| compound | symmetry | theory | intensity reflection coefficient at 450 nm [%] | intensity reflection coefficient at 550 nm [%] | intensity reflection coefficient at 633 nm [%] | intensity reflection coefficient at 650 nm [%] |
|---|---|---|---|---|---|---|
| Magnéli phase V5O9 | No. 2 | r2SCAN+U | 16 | 14 | 20 | 21 |